Calculated properties

With B2GP-PLYP-D3(BJ)//ωB97X-D3(BJ), we obtain for the gas-phase dissociative ionization e⁻ + Ni(CO)(PMe3) → Ni(PMe3)⁺ + CO + 2 e⁻ (remark: not checked against measurements; the double hybrid and the other functionals disagree) a thermochemical threshold E_th(0 K) of 9.16 eV.

Calculations on the CH2CH* fragmentation step giving CH2* + CH* on an Co(0001) slab with rev-vdW-DF2 (remark: not checked against measurements) yield an energy of reaction with all species adsorbed separately of 0.07 eV.

Calculations on HF2⁻-induced Si–C bond scission in SiF3–CH3 (low-k OSG cluster model) in aqueous solution (no further explicit waters, etchant at 1 mol/L, associative path) with LC-ωPBE-D3(BJ)/SMD//B3LYP-D4 (remark: this method missed its lab check; the change with temperature is unreliable; with so few waters the separated reactants lie too high, so the etchant seems too reactive) yield a common logarithm of the transition-state theory (TST) rate per bond per second in 1 molar etchant at 80 °C of -4.9.

With transition-state theory on rev-vdW-DF2//r2SCAN+rVV10, we obtain for the reaction O-H* + MoO2Cl2 → O-MoO2Cl* + HCl at a full inhibitor layer of trimethoxy(propyl)silane (bound by Si(nPr)(OMe)3 + H* → SiC5H13O2* + CH4O; 2.5 per nm²), less one molecule per cell, on amorphous HfO2 with 6.7 OH per 100 Å² of surface (10 Pa gas pressure, 1.19 nm² cell) (remark: not checked against measurements; an unconfirmed saddle; one patch of a glass that a learned potential made; with estimated vibrations) a k_B T² d ln k/dT for the reaction from the adsorbed state at 400 °C of 0.72 eV, a lg(k/s⁻¹) for the reaction starting from the adsorbed state, 400 °C of 7.8, a decadic logarithm of the reverse reaction rate constant, k in s⁻¹, at 400 °C of 11.2 and a log10 of the reaction probability at 400 °C of -0.2.

With r2SCAN ΔSCF on r2SCAN+rVV10 geometries, we obtain for a Sn atom (bonded to 4 N, and to 2 Ru of the surface) of intact adsorbed Sn(NMe2)4 on Ru(0001), with a quarter layer of O in hcp hollows (2×2) (coverage 0.99 per nm²) (remark: not checked against measurements; at best metastable, as a reacted form is lower; a bond of the surface opens) a core-level Sn 3d5/2 binding-energy shift (relative to Sn bonded to 4 N in gaseous Sn(NMe2)4, after adding the adsorbate-free surface's work function) of -1.20 eV, an initial-state part of the Sn 3d5/2 shift (relative to Sn bonded to 4 N in gaseous Sn(NMe2)4, after adding the adsorbate-free surface's work function) of 1.15 eV and a final-state (screening) part of the Sn 3d5/2 shift (relative to Sn bonded to 4 N in gaseous Sn(NMe2)4, after adding the adsorbate-free surface's work function) of -2.35 eV.

Calculations on the etch step *Zn + *OH + HCl(g) → *Zn-Cl + H2O(g) (HCl turning OH into H2O, with its Cl going to Zn; once the site has reacted with 1 HCl) on bare amorphous InGaZnO4 surface (surface unit cell of 1.16 nm²) with ωB97M-V//r2SCAN+rVV10 (remark: not checked against measurements; one patch of a glass that a learned potential made) yield a ΔE_r from isolated reactants to desorbed products of 0.40 eV.

Calculations on an ordered alloy with Mn on 1 of 8 Al sites in AlN (space group P63mc) (wurtzite structure, neutral Al7MnN8 cell of symmetry P3m1, in shear on (10-10) along [-12-10], other stresses relaxed) with HSE06 on r2SCAN geometries (remark: on a coarse k-mesh that may miss the band edges) yield an E_g at the highest stress reached in r2SCAN (highest filled to lowest empty state, 0 if the impurity supplies carriers) of 1.30 eV.

With CCSD(T)//ωB97X-D3(BJ), we obtain for I⁺ fragment ion production via e⁻ + AlBrI → AlBr + I⁺ + 2e⁻ in the gas phase (remark: not checked against measurements) a thermochemical threshold E_th(0 K) of 11.77 eV.